{"compound": "FeCo₃Au₃", "space_group": "Cm", "system": "uniaxial strain ∥ [100]: +1.5%", "method": "DFT-PBEsol", "lattice constant a [Å]": 11.35, "unit-cell parameter b [Å]": 2.720, "cell length c [Å]": 6.602, "ρ [g/cc]": 14.36, "mean distance to the closest neighbouring atom [Å]": 2.499, "min. Au–1NN distance [Å]": 2.628}
{"compound": "RaAs₂O₆", "space_group": "P3̄1m", "system": "uniaxial strain ∥ [11̄00]: +1.6%", "method": "SOGGA", "electron effective mass [m_e]": 0.40}
{"compound": "CdHfNbC", "space_group": "P2/m", "method": "DFT-r2SCAN", "compression modulus [GPa]": 134}
{"compound": "Ta₅WRu₄", "space_group": "P4/mmm", "method": "DFT (LDA)", "density of states within about 0.2 eV of the Fermi energy [states/eV per atom]": 1.038}
{"compound": "Fe₃Pt₂", "space_group": "P3̄m1", "method": "DFT-PBEsol", "ρ [g/cc]": 12.30, "mean distance to the closest neighbouring atom [Å]": 2.460, "lattice constant a [Å]": 4.128, "cell length c [Å]": 5.100, "average nearest-neighbor distance at the 11-coordinate Pt site [Å]": 2.639}
{"compound": "triclinic niobium trisulfide", "system": "under biaxial strain of -0.8% in the (001) plane", "method": "HSE06+D3", "longest S bond length in the first coordination shell [Å]": 2.632, "(001) out-of-plane strain [%]": 0.499}
{"compound": "C₃H₃BrN₂O₃", "space_group": "P2₁/m", "method": "r2SCAN+D3(BJ)", "remark": "doubtful", "hole eff. mass (directional harmonic avg.) [m_e]": 2.804}
{"compound": "niobium monosulfide", "space_group": "P6̄m2", "system": "biaxially strained by +2% in the (101̄0) plane, cell otherwise fixed", "method": "DFT-HSE06", "density of states within about 0.2 eV of the Fermi energy [states/eV per atom]": 0.545, "average Fermi velocity [10⁵ m/s]": 6.594, "strain energy per atom [meV/atom]": 17.97, "⟨σ_∥⟩ (tension positive) [GPa]": 9.019}
{"compound": "Hf₂TaNbS₈", "space_group": "P3m1", "method": "r2SCAN+rVV10", "ρ [g/cc]": 5.877, "mean distance to the closest neighbouring atom [Å]": 2.506, "lattice constant a [Å]": 3.505, "cell length c [Å]": 23.57, "average nearest-neighbor distance at the 6-coordinate Nb site [Å]": 2.502}
{"compound": "FeCo2Al3", "space_group": "I4/mmm", "system": "I4/mmm order with 56% unlike pairs", "method": "DFT (LDA)", "density of states within about 0.4 eV of the Fermi energy [states/eV per atom]": 0.676, "E − E(P4/mmm ordering) [meV/atom]": -7.143}
{"compound": "NaSr₂Fe₂N₃", "space_group": "C2/c", "system": "uniaxial strain ∥ [100]: -4.5%", "method": "mTASK", "net magnetization [μB/atom]": 0.00}
{"compound": "ScSb₃Se₄Te₂", "system": "2D sheet, ε_yy = +3%, other strain components zero, y in-plane and ⊥ shortest lattice vector", "method": "DFT-PBEsol", "electron effective mass [m_e]": 0.17}
{"compound": "ZrSn₂S₆", "space_group": "P3̄1c", "method": "HSEsol", "theoretical band-gap energy [eV]": 1.31}
{"compound": "InGa₃AlSb₅", "space_group": "Cm", "system": "uniaxial strain ∥ [11̄00]: +1.5%", "method": "DFT (LDA)", "volume per atom [A^3/atom]": 29.6}
{"compound": "CaLa3Ni2Si2", "space_group": "P1", "method": "r2SCAN+rVV10", "remark": "doubtful: it includes the strain energy of another functional's geometry", "formation energy [eV/atom]": -0.54}
{"compound": "HfTi₄MoSi₄", "space_group": "P4/m", "method": "DFT (LDA)", "remark": "doubtful: it includes the strain energy of another functional's geometry", "formation energy [eV/atom]": -0.80}
{"compound": "CTe2", "space_group": "Pbcn", "method": "r2SCAN+D3(BJ)", "longest C bond length in the first coordination shell [Å]": 1.904}
{"compound": "EuCo₄As₃", "space_group": "P4/mmm", "method": "MS-PBEl", "net magnetization [μB/atom]": 0.87}
{"compound": "MgMnGe", "space_group": "P4/nmm", "method": "DFT-PBEsol", "formation energy [eV/atom]": -0.21}
{"compound": "Al₂GaSb₂As", "space_group": "I4mm", "method": "DFT-r2SCAN", "density of states within about 0.2 eV of the Fermi energy [states/eV per atom]": 0.480}
{"compound": "Mo₃Si₄C₇", "space_group": "R3m", "method": "MS-PBEl", "remark": "doubtful: the average over energy may be far from the value at the Fermi level itself, and can even change the other way", "density of states within about 0.4 eV of the Fermi energy [states/eV per atom]": 0.344}
{"compound": "Zr₃NiO", "space_group": "Cmcm", "system": "uniaxial strain ∥ [100]: +0.5%", "method": "PET-MAD-S 1.6 (machine-learned potential)", "volume per atom [A^3/atom]": 16.2}
{"compound": "PdCuSn₆", "space_group": "P1̄", "method": "DFT-PBEsol", "ρ [g/cc]": 7.849, "mean distance to the closest neighbouring atom [Å]": 2.621, "lattice constant a [Å]": 6.353, "unit-cell parameter b [Å]": 6.357, "cell length c [Å]": 6.459, "average nearest-neighbor distance at the 6-coordinate Cu site [Å]": 2.615}
{"compound": "NpSbTe", "space_group": "P4/nmm", "method": "DFT-PBEsol", "formation energy [eV/atom]": -0.44}
{"compound": "CuZn₂P₂O₈", "space_group": "P1̄", "method": "PBEsol+DMFT", "theoretical band-gap energy [eV]": 4.04}
{"compound": "dipotassium disulfide", "space_group": "P6₃/mmc", "system": "starting prototype: NiAs", "method": "DFT-r2SCAN", "density of states within about 0.2 eV of the Fermi energy [states/eV per atom]": 1.166, "average Fermi velocity [10⁵ m/s]": 2.717, "total energy with respect to the P6̄2m structure [meV/atom]": 641.6}
{"compound": "InGa₆P₅As₂", "space_group": "R3m", "method": "DFT-r2SCAN", "lattice constant a [Å]": 3.937, "cell length c [Å]": 67.88, "ρ [g/cc]": 4.581, "mean distance to the closest neighbouring atom [Å]": 2.391}
{"compound": "BaZrN₂", "space_group": "R3̄m", "system": "under biaxial strain of -1.6% in the (101̄0) plane", "method": "DFT (LDA)", "remark": "doubtful: the average over energy may be far from the value at the Fermi level itself, and can even change the other way", "density of states within about 0.2 eV of the Fermi energy [states/eV per atom]": 0.174}
{"compound": "Ta2Al3Ti2", "space_group": "R-3m", "method": "rVV10", "compression modulus [GPa]": 132}
{"compound": "GeAsS₃", "space_group": "C2/m", "system": "in the SiAsS₃ lattice", "method": "evGW0@r2SCAN", "remark": "doubtful", "extinction coefficient at 589 nm": 0.000}
{"compound": "Na₂CdBr₄", "space_group": "Cmmm", "system": "-2.25% strain along [001], no Poisson relaxation", "method": "HSE06+BSE", "median of the energy distribution of optical transitions [eV]": 7.365}
{"compound": "Cr₆FeCoB₄", "space_group": "Amm2", "method": "DFT-r2SCAN", "volume per atom [A^3/atom]": 9.0}